Simulation summary

Compound, Case, Method, Remark, Result
reaction Rh(cod)(Cp)* → Rh(cyclo[CH2CH2CHCHCH2CHCHCH])(Cp)* + H* on Rh(111), "cod: 1,5-cyclooctadiene", harmonic transition-state theory on r²SCAN+rVV10//rev-vdW-DF2, the same calculation in rev-vdW-DF2 missed its lab check on barriers; the slab's lower magnetic state isn't used, log10 of the rate constant of the forward reaction in s⁻¹ at 200 °C 5.2; log10 of the rate constant of the forward reaction in s⁻¹ at 300 °C 6.6; log10 of the rate constant of the forward reaction in s⁻¹ at 400 °C 7.6; log10 of the reactive sticking probability at 300 °C 0.0
elementary step SiClF₃* → SiF₃* + Cl* over the silicon-terminated (021) facet of C49-phase TiSi₂ (axis convention a < c < b), -, harmonic transition-state theory on optB88-vdW//rev-vdW-DF2, the same calculation in rev-vdW-DF2 missed its lab check on barriers; the saddle is mainly another motion than the bond's breaking, log10 of the rate constant of the forward reaction in s⁻¹ at 200 °C 7.9; log10 of the rate constant of the forward reaction in s⁻¹ at 300 °C 8.6; log10 of the rate constant of the forward reaction in s⁻¹ at 400 °C 9.1; base-10 logarithm of the per-site reverse rate constant in s⁻¹ at 300 °C and unit coverages 0.0; log10 of the reactive sticking probability at 300 °C -4.6